DFT results

r²SCAN+rVV10 run on hydroxylated monoclinic HfO2(-111) surface (2.3 terminal OH/nm², 2.3 bridging OH/nm²), surface O atom (bonded to Hf, and to Hf of the adsorbate; accepting an H bond from O; level with the adsorbate-free surface's top heavy atom) beside the adsorbed product of the step O-H* + Hf(OMe)4 → O-Hf(OMe)3* + MeOH, θ = 0.76 nm⁻² (remark: the product may have lower forms) finished: O-Hf bond distance = 2.05 Å, r(O_surf–Hf_ads) = 1.92 Å, r(H···A) as hydrogen-bond acceptor from O–H = 1.98 Å